Calculated properties

At the r2SCAN+D4 level, AuCu4 in Immm, no. 71 shows a formation enthalpy of 0.00 eV atom⁻¹.

At the HSE06 hybrid DFT level, substitutional tungsten on the silver site in 3R-AgInO2 (sublattice concentration 1/7) (remark: doubtful: it includes the strain energy of another functional's geometry) shows a substitutional energy of 2.51 eV.

At the DFT (PBEsol) level, CrMoTiV5 in Immm, no. 71 shows a DOS within ~0.4 eV of EF of 1.437 states/eV per atom and an E_mix (ref. TiV5Mo2 and TiV5Cr2, both I4/mmm) of 7.211 meV atom⁻¹.

According to PBE0, GeN8SiSn2Zn4 in Pm, no. 6 has a median of the energy distribution of optical transitions of 9.452 eV.

At the r2SCAN meta-GGA level, a two-dimensional crystal of Br3In2P3Si2 (remark: doubtful) shows an IP of 6.04 eV.

According to DFT (PBEsol), a neutral vanadium antisite on the tantalum site in N5Nb2Ta2V in P-6m2, no. 187 (40 atoms/cell) has a DOS within ~0.4 eV of EF of 0.164 states/eV per atom.

According to r2SCAN meta-GGA, the MoNZr (110) surface in P4/nmm, no. 129 (d_slab = 9.0 Å) has a calculated bandgap of 0.00 eV.

According to DFT (PBEsol), Co4Ge4TiZr3 in Pm, no. 6 has a DOS within ~0.4 eV of EF of 0.744 states/eV per atom and an E_mix (ref. ZrCoGe and TiCoGe, both Pnma) of 9.518 meV atom⁻¹.

According to r2SCAN meta-GGA, IrLaO6Sb in P312, no. 149 has an a-axis length of 5.295 Å, a c of 5.173 Å, a ρ of 7.256 g cm⁻³, an average distance from each atom to its closest neighbor of 2.055 Å and a minimum nearest-neighbour distance of 2.006 Å.

According to PET-OMat-S (machine-learned potential), Ag2AuBiCa4 in R-3m, no. 166 has an elastic stiffness constant C44 of 19.05 GPa, a highest Gamma-point phonon wavenumber of the calculated cell of 182.0 1/cm, a Poisson's ratio νH in the Hill approximation of 0.288, an aggregate compressional wave velocity VP of 3.175 km/s, a transverse acoustic velocity vT in polycrystalline form of 1.733 km/s and a Debye temperature (elastic) of 192.5 K.

According to HISS, AlAsGa7P7 in Cm, no. 8 has a calculated widest band gap in the vicinity of the Fermi level of 2.447 eV and a calculated energy gap between occupied and unoccupied states of 2.447 eV.

At the DFT (PBEsol) level, substitutional germanium on the bismuth site in AlBiO3 in P4mm, no. 99 (sublattice concentration 1/8) (remark: doubtful: the cell isn't fully relaxed) shows a substitutional energy of 1.37 eV.

According to r2SCAN meta-GGA, substitutional zinc on the silver site in Ag2HgSe2 in P-1, no. 2 (sublattice concentration 1/14) has a calculated widest band gap in the vicinity of the Fermi level of 0.563 eV and a calculated energy gap between occupied and unoccupied states of 0.000 eV.

At the DFT (PBEsol) level, a thin (0001)-oriented layer of CaY3 (~11 Å thick ({0001} of the parent hexagonal lattice), outermost Ca replaced by Mg) shows a DOS within ~0.2 eV of EF of 2.419 states/eV per atom.

At the PET-OMat-S (machine-learned potential) level, Ag3CrSe4 in P-43m, no. 215 shows a Voigt–Reuss–Hill shear modulus of 6.22 GPa, a VRH Young's modulus of 16.84 GPa, an elastic stiffness constant C11 of 31.73 GPa, an elastic stiffness constant C12 of 13.03 GPa, an elastic stiffness constant C44 of 4.70 GPa and a Poisson's ratio νH in the Hill approximation of 0.354.

According to HSE06 hybrid DFT, Ga3Ti2 in P4/m, no. 83 has a DOS within ~0.2 eV of EF of 0.386 states/eV per atom.

At the HSE06 hybrid DFT level, a neutral calcium antisite on the barium site in Ba4CaF10 in I4/m, no. 87 (30 atoms/cell) shows a calculated widest band gap in the vicinity of the Fermi level of 8.473 eV and a calculated energy gap between occupied and unoccupied states of 8.473 eV.

According to PET-MAD-S 1.6 (machine-learned potential), Mg6Sc5Zr3 in Amm2, no. 38 has a Debye temperature (elastic) of 335.5 K.

At the DFT-LDA level, the neutral hydrogen interstitial in Mo3S6Se2V in P-6m2, no. 187 (36 atoms/cell) (remark: doubtful: the moment doesn't fit the electron count, so bands are partly filled on this k-mesh) shows a total spin moment ms of the cell of 0.933 μB and a largest on-site spin moment of 0.313 μB.

According to r2SCAN meta-GGA, substitutional tungsten on the tantalum site (site 2 of 2) in LaLuO8Ta2 in P2, no. 3 (sublattice concentration 1/4) has an a-axis length of 5.189 Å, a b lattice parameter of 5.604 Å, a c of 5.349 Å, an average bond length at the dopant site (6 nearest neighbors) of 2.018 Å and a relative change in volume per atom of -0.486 %.

According to DFT-LDA, half-Heusler AsHfRh has a V/N of 17.8 Å³ per atom.

At the DFT-LDA level, Ga substituting for Cd (site 1 of 6) in Cd6ZnS2Se5 in R3m (1 in 24) (remark: doubtful: it includes the strain energy of another functional's geometry) shows a substitutional energy of 0.51 eV.

According to r2SCAN+SOC, substitutional silicon on the germanium site (3-fold site) in Ca3Ge4Pt2Rh2 in C2/m, no. 12 (sublattice concentration 1/12) has a DOS within ~0.4 eV of EF of 0.373 states/eV per atom.

According to DFT-LDA, a neutral indium antisite on the gallium site in GaInN4Sc2 in R3m, no. 160 (32-atom host supercell, chemical potentials taken from the elemental phases) (remark: doubtful: it includes the strain energy of another functional's geometry) has a formation energy of 0.60 eV.